MoZnN2 in P6_3mc, neutral missing molybdenum atom, 32-atom supercell, referenced to the pure elements; r2SCAN-L (remark: doubtful: it includes the strain energy of another functional's geometry); E_f 6.60 eV
Cd3B2O6 in P-1, neutral missing boron atom (site 1 of 2), 44-atom supercell, referenced to the pure elements; DFT-PBEsol; E_f 8.64 eV
PdMgSrGe2 in I-4m2; DFT-PBEsol; incompressibility 73 GPa
Al5GaIn2N8 in Cm, yttrium-on-indium substitution (site 1 of 2), 1 in every 4 substituted; DFT-HSE06; computed largest energy gap near the Fermi level 3.423 eV; computed gap between the highest occupied and lowest unoccupied levels 3.423 eV
LaTiGe in P4/nmm, (100) surface, 10.3 Å film; DFT-HSE06; magnetization M 0.28 μ_B/atom
Cd3SSe2 in Cc, (010)-oriented surface, 19.1-Å-thick slab; DFT-HSE06; computed Eg 1.94 eV
HgAg2GeS2Te2 in Fmm2, (110)-oriented surface, 9.0-Å-thick slab; DFT-r2SCAN (remark: doubtful: the cells may differ in a second way, such as a distortion that only some of them made, so their differences needn't come from the stated change); computed minimum direct energy gap 1.515 eV
WMnAl2O8 in Cmmm, (010)-oriented surface, 9.7-Å-thick slab; r2SCAN+rVV10; specific surface energy 0.70 J m⁻²